DFT results

trigonal Al2WO6 in P-31m, trigonal, (11-20)-oriented surface, slab thickness = 9.5 Å by LDA => electron affinity (EA) 5.29 eV
tetragonal RhPt5Pd4 in P4/mmm, tetragonal, (110)-oriented surface, slab thickness = 5.8 Å by PBEsol => computed electronic band gap 0.00 eV
tetragonal Ni3AuZn2 in P4/mmm, tetragonal by SevenNet-0 (machine-learned potential) (remark: doubtful: it relaxed to a cell whose proportions differ from the given one's by over 8%) => formation energy from the elements -0.14 eV per atom
triclinic AgCN4H4 in P-1, triclinic, Pt_Ag center, 1 in every 4 substituted by r2SCAN+D3(BJ) => lattice parameter a 5.867 angstrom, unit cell dimension b 5.882 angstrom, lattice parameter c 6.221 angstrom, average distance from the dopant site to its 2 nearest neighbors 2.058 angstrom, volumetric strain based on volume per atom 0.916 %
trigonal Fe2CoNi3 in P-3m1, trigonal by r2SCAN+SOC => density of states within about 0.2 eV of the Fermi energy 0.894 states/eV per atom, highest spin magnetic moment among all atomic sites 2.780 Bohr magnetons, maximum absolute m_orb over all atomic sites 0.075 Bohr magnetons
monoclinic YScSe2 in Cm, monoclinic by r2SCAN => bulk elastic modulus 84 GPa
cubic CaPt4Ag in F-43m, cubic, H_i^0 center, calculated in a cell of 24 atoms by rev-vdW-DF2 => density of states within about 0.4 eV of the Fermi energy 0.538 states/eV per atom
Zr6Si2O15F in P1, close pair by PBEsol => pair interaction energy (negative = attractive) 0.130 eV